DFT results

Cu2La2Pd [C2/m, no. 12]; DFT (r2SCAN); avg. Bader vol. (La): 24.2 Å³; avg. Bader vol. (Pd): 24.3 Å³; avg. Bader vol. (Cu): 21.6 Å³
YNi4 [C2/m]; DFT (r2SCAN); formation energy: -0.3 eV/atom
Se2Te5Y5 [C2/m, no. 12]; r2SCAN+rVV10; C_abs/V of a small sphere in water (400–700 nm): 3.5 μm²/μm³; C_abs/V of a small sphere in water (700–1350 nm): 4.2 μm²/μm³
LaFeGe3 [Cmmm]; DFT (r2SCAN); N(EF): 0.37 per eV per atom